Computed values

formula & symmetry & method & remark & formation enthalpy [eV per atom] \\
\hline
tetragonal CaLa$_{4}$Ag$_{5}$ & #123 & DFT (PBEsol) & - & -0.2 \\
Ir5RhPt2Al8 & Fmmm & DFT (PBEsol) & - & -0.9 \\
trigonal TlGeVCl$_{6}$ & #149 & PET-OMat-S (machine-learned potential) & - & -1.2 \\
KScSe2 & P-3m1 & DFT-LDA & doubtful: it includes the strain energy of another functional's geometry & -1.7 \\
HfZr3Nb2V2N8 & P1 & HSE06 hybrid DFT & - & -1.5 \\
cubic ZrRuIrAl & #216 & PET-OMat-S+D3(BJ) (machine-learned potential) & - & -0.9 \\
orthorhombic Fe$_{2}$Co$_{3}$Ir$_{7}$ & #65 & HSE06 hybrid DFT & - & -0.1 \\
triclinic PdFe$_{4}$Ni$_{2}$ & #2 & HSE06 hybrid DFT & doubtful: it includes the strain energy of another functional's geometry & -0.1 \\